DFT results

We ran GGA-PBEsol on TaWC2 [P-6m2, no. 187] (remark: doubtful) and found that its density of states within about 0.4 eV of the Fermi level is 0.385 states/eV per atom. When a neutral N interstitial in WMoN2 [Imm2] (32-atom cell) is calculated with r²SCAN, the density of states within about 0.4 eV of the Fermi level is 0.440 states/eV per atom. When ZrMoSe2Te2 [Pm, no. 6] is calculated with rSCAN, the density of states within about 0.4 eV of the Fermi level is 0.484 states/eV per atom. We ran GGA-PBE on Mo2WGeSi5 [Cm, no. 8] and found that its density of states within about 0.4 eV of the Fermi level is 0.156 states/eV per atom and its energy of mixing from W3GeSi5 and Mo3GeSi5 in the Cm structure is -4.919 meV/atom. We ran rVV10 on a Zr-on-Ti substitution (Zr_{Ti}) (site 2 of 2) in WTi3C4 [R-3m, no. 166] (1 out of 12) and found that its density of states within about 0.4 eV of the Fermi level is 0.288 states/eV per atom. We ran LDA on neutral antisite Ge on the Pd sublattice (Ge_{Pd}) (site 1 of 2) in PdNiGe [Pmn21, no. 31] (24-atom simulation cell) and found that its density of states within about 0.4 eV of the Fermi level is 0.437 states/eV per atom. We ran GFN1-xTB (tight binding) on Si2CGe [R3m] and found that its density of states within about 0.4 eV of the Fermi level is 0.139 states/eV per atom. When Al5Cu2Ni3 [C2/m] is calculated with WC, the density of states within about 0.4 eV of the Fermi level is 0.345 states/eV per atom. We ran LDA on a neutral Ru monovacancy (V_{Ru}) in LiRuIn2 [Fm-3m, no. 225] (32-atom simulation cell) and found that its density of states within about 0.4 eV of the Fermi level is 0.444 states/eV per atom. We ran GGA-PBEsol on LaCo2C2 [I4/mmm, no. 139] and found that its density of states within about 0.4 eV of the Fermi level is 0.508 states/eV per atom. When B substituting for N in CaN2 [I4/mmm] (1 in 16) is calculated with MS2, the density of states within about 0.4 eV of the Fermi level is 0.443 states/eV per atom. We ran LDA on Al substituting for Zn in ZnGePAs [R3m] (1 in 7) and found that its density of states within about 0.4 eV of the Fermi level is 0.226 states/eV per atom. We ran GGA-PBE on a N-on-O substitution (N_{O}) (4-fold site) in Sr2HfRuO6 [I4/m, no. 87] (16.7% N substitution) and found that its density of states within about 0.4 eV of the Fermi level is 0.378 states/eV per atom, its spin polarisation near the Fermi level is 18.18 %, its net spin moment of the cell is 1.703 μB and its largest spin moment on one atom is 0.920 μB. When a neutral Ge vacancy (next to 4 Ge) in Ge3C [P-4m2] (32-atom cell) is calculated with RPBE, the density of states within about 0.4 eV of the Fermi level is 0.137 states/eV per atom. We ran WC on a Cd-on-Ag substitution (Cd_{Ag}) in Pt2ZnAg [P4/mmm, no. 123] (1 out of 8) and found that its density of states within about 0.4 eV of the Fermi level is 0.418 states/eV per atom. We ran GGA-PBE on a C-on-N substitution (C_{N}) (next to 4 Nb and 2 Ta) in ordered Ta0.5Nb0.5N [Pmm2, no. 25] (12.5% C substitution) (remark: doubtful) and found that its density of states within about 0.4 eV of the Fermi level is 0.230 states/eV per atom. When neutral interstitial H (H_{i}) in face-centered cubic Pt (27-atom simulation cell) is calculated with GGA-PBE, the density of states within about 0.4 eV of the Fermi level is 1.422 states/eV per atom. We ran PBE+D3(BJ) on neutral interstitial Li (Li_{i}) in ZrTe2 [P-3m1, no. 164] (27-atom simulation cell) and found that its density of states within about 0.4 eV of the Fermi level is 0.354 states/eV per atom. When a Ga-on-Ge substitution (Ga_{Ge}) (next to 2 Ge and 2 Si) in CGe4Si7 [Cm, no. 8] (12.5% Ga substitution) is calculated with GFN1-xTB (tight binding), the density of states within about 0.4 eV of the Fermi level is 0.225 states/eV per atom. We ran LDA on a Sb-on-Mo substitution (Sb_{Mo}) (site 2 of 2) in TiMo2NbS8 [P3m1, no. 156] (1 out of 6) and found that its density of states within about 0.4 eV of the Fermi level is 0.411 states/eV per atom. When NiPtGeSi [Pm] is calculated with optB88-vdW, the density of states within about 0.4 eV of the Fermi level is 0.336 states/eV per atom and the energy of mixing from Ni2GeSi and Pt2GeSi in the P21/m structure is 16.07 meV/atom. When a neutral P monovacancy (V_{P}) in CaNiZnP2 [I-4m2, no. 119] (25-atom simulation cell) is calculated with r²SCAN, the density of states within about 0.4 eV of the Fermi level is 0.432 states/eV per atom. When ZrV2Si6 [C222, no. 21] is calculated with GGA-PBE, the density of states within about 0.4 eV of the Fermi level is 0.367 states/eV per atom. When P substituting for C in Si3C [P3m1] (11.1% P) is calculated with GGA-PBEsol, the density of states within about 0.4 eV of the Fermi level is 0.208 states/eV per atom. We ran vdW-DF-cx on WVC [P3m1, no. 156] and found that its density of states within about 0.4 eV of the Fermi level is 0.468 states/eV per atom. We ran r²SCAN on ordered Si0.5Ge0.25Sn0.25 [P-6m2, no. 187] (remark: doubtful) and found that its density of states within about 0.4 eV of the Fermi level is 0.094 states/eV per atom. We ran LDA on an Al-on-Si substitution (Al_{Si}) in B1 SiC (12.5% Al substitution) and found that its density of states within about 0.4 eV of the Fermi level is 0.193 states/eV per atom. When a P-on-O substitution (P_{O}) (next to 2 Ti) in Ba2TiNbO6 [Cmmm, no. 65] (1 out of 18) is calculated with r²SCAN, the density of states within about 0.4 eV of the Fermi level is 0.186 states/eV per atom. We ran LDA on a Co-on-Fe substitution (Co_{Fe}) in Pt3Fe [P4/mmm, no. 123] (1 out of 8) and found that its density of states within about 0.4 eV of the Fermi level is 1.079 states/eV per atom, its spin polarisation near the Fermi level is 3.47 %, its net spin moment of the cell is 1.305 μB and its largest spin moment on one atom is 3.033 μB. We ran r2SCAN+D4 on LaBC [I4mm, no. 107] and found that its density of states within about 0.4 eV of the Fermi level is 0.385 states/eV per atom. We ran LDA on B2 IrAl (remark: doubtful) and found that its density of states within about 0.4 eV of the Fermi level is 0.265 states/eV per atom. When neutral antisite Li on the In sublattice (Li_{In}) in Li2AgIn [F-43m, no. 216] (32-atom simulation cell) is calculated with r2SCAN+rVV10, the density of states within about 0.4 eV of the Fermi level is 0.303 states/eV per atom.